DFT results

With B3LYP-D4/C-PCM with 12 explicit outer waters, we obtain for [Mn(C2O4)(OH)(H2O)3]⁻ in aqueous solution (octahedral, sextet, ligand bound by 2 carboxyl O; ligand, in any protonation state: oxalate) a mean bond length from Mn to the ligand's carboxyl O of 2.213 Å, a mean bond length from Mn to hydroxide of 2.108 Å, a mean bond length from Mn to water of 2.272 Å, a number of hydrogen bonds donated to the outer waters of 6 and a number of hydrogen bonds accepted from the outer waters of 8.